DFT results

Compound	Space group	System	Functional	Result
intermetallic AgCuAl	P3m1	-	PBEsol	ρ(300 K) 6.7 uOhm cm
intermetallic Ir3Ag	P4/mmm	-	PET-OMAD-S (machine-learned potential)	mean atomic volume 14.7 Å³/atom
hafnium molybdenum carbide HfMoC	R3m	-	PET-OMAD-S (machine-learned potential)	elastic stiffness constant C11 320.5 GPa; elastic stiffness constant C12 129.9 GPa; elastic stiffness constant C13 116.1 GPa; elastic stiffness constant C33 314.9 GPa; elastic stiffness constant C44 -1.39 GPa
ordered Hg0.5Zn0.5S	P6_3mc	-	HSE06@PBE	calculated min. direct gap 1.470 eV
intermetallic TaAl3	P4/mmm	-	PBEsol	mean density of states in a window of roughly ±0.2 eV centred on E_F 0.391 states/eV per atom; Fermi velocity averaged over the Fermi surface 6.092 10⁵ m/s; directionally averaged bare plasma frequency 5.699 eV; free-carrier plasma energy in the ab plane 6.119 eV; c-axis Drude plasma frequency 4.752 eV; product of resistivity and electron mean free path, averaged over directions 11.36 10⁻¹⁶ Ω m²
intermetallic LaPd2Pb	P4/mmm	-	PBEsol	mean density of states in a window of roughly ±0.4 eV centred on E_F 0.536 states/eV per atom; modulus of rigidity (Hill average) 20.11 GPa; polycrystalline Young's modulus (Hill) 56.32 GPa; highest Γ-point phonon frequency of the simulation cell 126.8 1/cm; Poisson's ratio (Hill) 0.400; v_L (polycrystal) 3.343 km s⁻¹
ordered Mg0.75Zn0.25O	P4/mmm	(001)-plane biaxial strain: -2.4%	LDA	calculated VBM–CBM gap 2.58 eV
Al3N2Sb	P3m1	-	WC	mean density of states in a window of roughly ±0.2 eV centred on E_F 0.169 states/eV per atom